Computed values

amorphous ternary oxide containing gallium and zinc in a mole ratio of 5 to 1, O atom (bonded to 2 Ga and 1 Zn; 3.31 Å from the defect) at an O vacancy (charge 0; the missing O was bonded to 3 Ga; nearest metals Ga at 1.5 Å, Ga at 1.5 Å, Ga at 2.4 Å, Ga at 2.9 Å and Ga at 3.3 Å) by DFT-r2SCAN (remark: not checked against measurements; a learned potential made the glass; with the core hole its sign may differ) → O 1s binding energy shift without final-state effects, relative to the O average in the defect-free film -0.50 eV, O 1s BE shift (initial state only, same atom, defective minus pristine) 0.05 eV
amorphous 2:1:3 indium-gallium-zinc oxide, O atom (bonded to 1 Ga and 3 Zn; 2.81 Å from the defect) at interstitial H (charge +1; as a hydroxyl; nearest metals Ga at 2.4 Å, Zn at 2.6 Å, Zn at 2.7 Å, In at 2.7 Å and Ga at 3.0 Å) by DFT-r2SCAN (remark: not checked against measurements; a learned potential made the glass; without the cell's charged background, about 0.2 eV higher per unit of positive charge; with the core hole its sign may differ) → O 1s binding energy shift without final-state effects, relative to the O average in the defect-free film 0.40 eV, O 1s BE shift (initial state only, same atom, defective minus pristine) 0.26 eV
amorphous Ga-Zn oxide (Ga:Zn = 1:5), O atom (bonded to 1 Ga and 2 Zn; 3.67 Å from the defect) at an O vacancy (charge +2; the missing O was bonded to 2 Ga and 1 Zn; nearest metals Ga at 1.9 Å, Zn at 2.2 Å, Zn at 3.3 Å, Zn at 3.5 Å and Zn at 3.5 Å) by DFT-r2SCAN (remark: not checked against measurements; a learned potential made the glass; includes a lasting rearrangement of the glass; without the cell's charged background, about 0.2 eV higher per unit of positive charge; with the core hole its sign may differ) → O 1s binding energy shift without final-state effects, relative to the O average in the defect-free film -0.20 eV, O 1s BE shift (initial state only, same atom, defective minus pristine) -0.01 eV
amorphous ternary oxide containing indium and gallium in a mole ratio of 1 to 5, O atom (bonded to 1 In and 2 Ga; 3.37 Å from the defect) at interstitial H (charge +1; as a hydroxyl; nearest metals Ga at 2.4 Å, Ga at 2.5 Å, Ga at 2.6 Å, Ga at 3.0 Å and Ga at 3.4 Å) by DFT-r2SCAN (remark: not checked against measurements; a learned potential made the glass; without the cell's charged background, about 0.2 eV higher per unit of positive charge; with the core hole its sign may differ) → O 1s binding energy shift without final-state effects, relative to the O average in the defect-free film 0.14 eV, O 1s BE shift (initial state only, same atom, defective minus pristine) 0.16 eV
amorphous Ga-Zn oxide (Ga:Zn = 1:1), O atom (bonded to 1 Ga and 3 Zn; 3.27 Å from the defect) at an O vacancy holding one H (charge -1; as H on metal; the missing O was bonded to 2 Ga and 1 Zn; nearest metals Zn at 1.7 Å, Ga at 1.7 Å, Ga at 2.1 Å, Zn at 3.4 Å and Ga at 3.5 Å) by DFT-r2SCAN (remark: not checked against measurements; a learned potential made the glass; metals trap two of the electrons; without the cell's charged background, about 0.2 eV higher per unit of positive charge; with the core hole its sign may differ) → O 1s binding energy shift without final-state effects, relative to the O average in the defect-free film 0.42 eV, O 1s BE shift (initial state only, same atom, defective minus pristine) -0.23 eV
amorphous In-Ga-Zn oxide (In:Ga:Zn = 10:1:1), O atom (bonded to 4 In; 3.20 Å from the defect) at interstitial H (charge -1; as H on metal; nearest metals In at 1.8 Å, Zn at 2.2 Å, In at 2.8 Å, In at 3.2 Å and In at 3.2 Å) by DFT-r2SCAN (remark: not checked against measurements; a learned potential made the glass; usually not the lowest form at this charge; includes a lasting rearrangement of the glass; without the cell's charged background, about 0.2 eV higher per unit of positive charge; with the core hole its sign may differ) → O 1s binding energy shift without final-state effects, relative to the O average in the defect-free film 0.32 eV, O 1s BE shift (initial state only, same atom, defective minus pristine) -0.07 eV
amorphous In-Ga-Zn oxide (In:Ga:Zn = 2:3:1), O atom (bonded to 2 In and 2 Zn; 3.99 Å from the defect) at an O vacancy (charge +2; the missing O was bonded to 1 In, 2 Ga and 1 Zn; nearest metals Zn at 2.2 Å, Ga at 2.3 Å, Ga at 2.3 Å, In at 2.5 Å and Ga at 3.3 Å) by DFT-r2SCAN (remark: not checked against measurements; a learned potential made the glass; includes a lasting rearrangement of the glass; without the cell's charged background, about 0.2 eV higher per unit of positive charge; with the core hole its sign may differ) → O 1s binding energy shift without final-state effects, relative to the O average in the defect-free film -0.28 eV, O 1s BE shift (initial state only, same atom, defective minus pristine) -0.22 eV
amorphous In-Zn oxide (In:Zn = 1:5), O atom (bonded to 1 In and 4 Zn; to 4 Zn without the defect; 3.46 Å from the defect) at interstitial H (charge +1; as a hydroxyl; nearest metals Zn at 2.3 Å, Zn at 2.3 Å, Zn at 2.6 Å, Zn at 2.6 Å and Zn at 2.7 Å) by DFT-r2SCAN (remark: not checked against measurements; a learned potential made the glass; without the cell's charged background, about 0.2 eV higher per unit of positive charge; with the core hole its sign may differ) → O 1s binding energy shift without final-state effects, relative to the O average in the defect-free film 0.32 eV, O 1s BE shift (initial state only, same atom, defective minus pristine) -0.02 eV